a-InGaZnO4 obtained at a quenching rate of 3 K ps⁻¹, In atom (with a share of the trapped electrons; neighbours O at 2.08, 2.22 and 2.28 Å; nearest metal Zn at 2.75 Å; 3.24 Å from the defect) at interstitial H (charge -1; as a hydroxyl; nearest metals Zn at 2.5 Å, Zn at 2.6 Å, Ga at 2.7 Å, Zn at 2.8 Å and Ga at 3.2 Å) by HSE06 ΔSCF on r2SCAN geometries (remark: not checked against measurements; a learned potential made the glass; metals trap two of the electrons, and in HSE06 such forms are almost never as stable as charge +1; includes a lasting rearrangement of the glass; without the cell's charged background, about 0.2 eV higher per unit of positive charge) → In 3d XPS binding energy shift vs. the mean over In atoms in the defect-free film -0.25 eV